Simulation summary

GGA-PBEsol predicts that tetragonal WFe2Ni (space group No. 123) (at 2.5 GPa) has a DOS within ~0.2 eV of EF of 0.948 states/eV per atom, an average Fermi velocity of 2.434 10⁵ m/s, a spin polarisation near the Fermi level of -20.01 % and a max. atomic spin moment ms of 0.918 μB.